{"formula": "the gas-phase ion-pair formation e⁻ + Si(tBu)F2 → SiF2⁻ + tBu⁺ + e⁻", "xc": "r2SCAN-D4//ωB97X-D3(BJ)", "remark": "not checked against measurements", "thermodynamic threshold energy at 0 K [eV]": 7.75}
{"formula": "gas-phase ion-pair formation e⁻ + CoCp(CO)(NH3) → Co(CO)(NH3)⁺ + Cp⁻ + e⁻", "xc": "r2SCAN-D4//ωB97X-D3(BJ)", "remark": "not checked against measurements; a ground state's spin is unsure", "thermodynamic threshold energy at 0 K [eV]": 7.27}
{"formula": "gas-phase dissociative electron attachment e⁻ + Zn(allyl)Cl → Zn(allyl)⁻ + Cl", "xc": "CCSD(T)//ωB97X-D3(BJ)", "remark": "not checked against measurements", "thermodynamic threshold energy at 0 K [eV]": 3.42}
{"formula": "gas-phase dissociative ionization e⁻ + MoCpH(CO)2 → MoH(CO)2 + Cp⁺ + 2 e⁻", "xc": "B2GP-PLYP-D3(BJ)//ωB97X-D3(BJ)", "remark": "not checked against measurements; a ground state's spin is unsure", "thermodynamic threshold energy at 0 K [eV]": 12.74}
{"formula": "gas-phase DEA pathway from Ru(OH)₂ to the fragment anion OH⁻ and its neutral counterpart Ru(OH)", "xc": "r2SCAN-D4//ωB97X-D3(BJ)", "remark": "not checked against measurements", "thermodynamic threshold energy at 0 K [eV]": 2.47}
{"formula": "Fe⁺ + O₂CH + 2e⁻ product channel in the electron ionization of gas-phase Fe(O₂CH)", "xc": "CCSD(T)//ωB97X-D3(BJ)", "remark": "not checked against measurements; a ground state's spin is unsure", "thermodynamic threshold energy at 0 K [eV]": 11.81}
{"formula": "gas-phase DEA pathway from W(CO)(NO) to the fragment anion NO⁻ and its neutral counterpart W(CO)", "xc": "B2GP-PLYP-D3(BJ)//ωB97X-D3(BJ)", "remark": "not checked against measurements; spin-contaminated; a ground state's spin is unsure", "thermodynamic threshold energy at 0 K [eV]": 3.48}
{"formula": "gas-phase DEA reaction SnCl₂I₂ + e⁻ → SnClI₂ + Cl⁻", "xc": "B2GP-PLYP-D3(BJ)//ωB97X-D3(BJ)", "remark": "not checked against measurements", "thermodynamic threshold energy at 0 K [eV]": -0.14}